First-principles data

## AlGeO$_3$ (space group P$\bar{3}$1m)
GGA-PBEsol results
elastic constant C33: 201.8 GPa
elastic constant C44: 43.84 GPa
Poisson's ratio (Hill average): 0.278
longitudinal speed of sound in a polycrystal: 7.459 km/s
transverse speed of sound in a polycrystal: 4.137 km/s
elastic Debye temperature: 604.0 K

## Ti$_2$PtCuAl$_2$ (space group P$\bar{6}$m2)
GGA-PBEsol results
elastic constant C33: 200.0 GPa
elastic constant C44: 45.08 GPa
Poisson's ratio (Hill average): 0.324
longitudinal speed of sound in a polycrystal: 5.507 km/s
transverse speed of sound in a polycrystal: 2.811 km/s
elastic Debye temperature: 382.8 K